Calculated properties

With HSE06 hybrid DFT, we obtain for a (11-20)-oriented surface of trigonal GaAl2As2Sb (space group P3m1, #156) (d_slab = 4.1 Å) a calculated smallest direct gap of 2.453 eV. Calculations on a sheet of BiSbSeTe2 (space group R3m) (1 layer) with PBE0@PBE yield a calculated smallest direct gap of 1.898 eV.